Computed values

## KCuO2, (100) film, about 9 Å thick, with Na for the outermost K
hybrid DFT (HSE06) results
computed band gap: 2.38 eV

## IrCo4Al5 [P4/mmm], (110) surface, 8.1 Å film
hybrid DFT (HSE06) results
computed band gap: 0.00 eV

## Hf₃Al₂ [No. 136]
HISS results
computed band gap: 0.00 eV

## Y₂InN(110) surface [No. 63], 10.3 Å film
DFT (PBEsol) results
computed band gap: 0.00 eV

## W₃RuIr₂(110) surface [No. 123], 7.8 Å film
hybrid DFT (HSE06) results
computed band gap: 0.00 eV

## In2Al2BAs3P2 [Cm]
hybrid DFT (HSE06) results
computed band gap: 0.98 eV

## BaCaZnN₂ [No. 107]
hybrid DFT (HSE06) results
computed band gap: 1.55 eV

## Zn₃S₂Se(101̄0) surface [No. 157], 11.5 Å film
hybrid DFT (HSE06) results
computed band gap: 3.35 eV